Computed values

β-Ga2O3 in C2/m, H–Li complex (H_{i}–Li_{Ga}), charge 0, spin 1/2, on the Ga site with 4 O at a mean 1.84 Å, about C1 symmetry, nucleus: Li with 4 O at 1.79 to 2.01 Å, part of the defect, 1.9 Å from the atom with the most spin by r2SCAN on HSE06 geometries (remark: the sign means little, as η is near 1) => quadrupole coupling eQVzz/h of ⁷Li 0.20 MHz